At the r²SCAN+rVV10 level, the reaction HfCp(NMe2)3 → Hf(C5H5)(NMe2)2* + NMe2* (HfCp(NMe2)3 = (cyclopentadienyl)tris(dimethylamido)hafnium) at a full inhibitor layer of butanal (bound by butanal → C4H7O* + ½ H2; 3.8 per nm²) on bare Ru(0001) (1.57 nm² cell) (remark: an unconfirmed saddle) shows a length of the reacting Hf–N bond in the transition-state structure of 3.37 Å and a length of the reacting N–Ru bond in the transition-state structure of 2.09 Å.
At the r²SCAN+rVV10 level, the reaction Hf(NEtMe)4 → Hf(NEtMe)3* + NEtMe* (Hf(NEtMe)4 = tetrakis(ethylmethylamido)hafnium) at a full inhibitor layer of acetylacetone (enol) (bound by Hacac → C5H7O2* + ½ H2; 2.7 per nm²), less one molecule per cell, on bare (111) face of copper (surface cell area 1.48 nm²) (remark: an unconfirmed saddle; the inhibitors move aside, over an unknown barrier) shows a length of the reacting Hf–N bond in the transition-state structure of 3.14 Å and a length of the reacting N–Cu bond in the transition-state structure of 1.96 Å.
At the r²SCAN+rVV10 level, the reaction Hf(NMe2)4 → Hf(NMe2)3* + NMe2* (Hf(NMe2)4 = tetrakis(dimethylamido)hafnium) at a full inhibitor layer of 3-hexyne (bound by hexyne → C6H9* + ½ H2; 3.0 per nm²), less one molecule per cell, on bare (111) face of platinum (surface cell area 1.67 nm²) (remark: an unconfirmed saddle) shows a length of the reacting Hf–N bond in the transition-state structure of 2.89 Å, a length of the reacting Hf–Pt bond in the transition-state structure of 2.73 Å and a length of the reacting N–Pt bond in the transition-state structure of 2.48 Å.
At the r²SCAN+rVV10 level, the reaction [C2H6N]* + HfI4 → I* + [C2H6N]HfI3 at a full inhibitor layer of bis(dimethylamino)dimethylsilane (bound by SiMe2(NMe2)2 → SiC4H12N* + C2H6N*; 1.3 per nm²) on bare (110) face of tungsten (surface cell area 1.48 nm²) (remark: an unconfirmed saddle) shows a length of the reacting Hf–N bond in the transition-state structure of 3.13 Å, a length of the reacting Hf–I bond in the transition-state structure of 2.84 Å and a length of the reacting I–W bond in the transition-state structure of 4.43 Å.
According to r²SCAN+rVV10, the reaction Hf(NMe2)4 → Hf(NMe2)3* + NMe2* (Hf(NMe2)4 = tetrakis(dimethylamido)hafnium) at a full inhibitor layer of ethanol (bound by EtOH → C2H5O* + ½ H2; 5.9 per nm²), less one molecule per cell, on bare (110) face of molybdenum (surface cell area 1.54 nm²) (remark: the inhibitors move aside, over an unknown barrier; the reference layer relaxed to a lower form) has a length of the reacting Hf–N bond in the transition-state structure of 2.90 Å and a length of the reacting N–Mo bond in the transition-state structure of 2.43 Å.
According to r²SCAN+rVV10, the reaction [C6H4N3]* + HfCp(NMe2)3 → NMe2* + [C6H4N3]Hf(C5H5)(NMe2)2 (HfCp(NMe2)3 = (cyclopentadienyl)tris(dimethylamido)hafnium) at a full inhibitor layer of benzotriazole (bound by benzotriazole + NH2* → C6H4N3* + NH3; 3.4 per nm²), less one molecule per cell, on amorphous Si3N4 with surface densities of 4.3 NH2 and 4.3 NH per nm² (surface cell area 1.16 nm²) (remark: one patch of a glass that a learned potential made; the slab has a lower form) has a reacting Hf-N distance at the transition state (shorter of two) of 2.27 Å, a longer of the two Hf-N distances involved in the reaction at the transition state of 3.28 Å, a reacting N-Si distance at the transition state (shorter of two) of 1.97 Å and a longer of the two N-Si distances involved in the reaction at the transition state of 2.47 Å.